First-principles data

* Li4Sm3HoSe8 in R-3m: DFT (r2SCAN) Li–Se nearest-neighbor distance 2.85 Å, Ho–Se nearest-neighbor distance 2.86 Å, Sm–Se nearest-neighbor distance 2.90 Å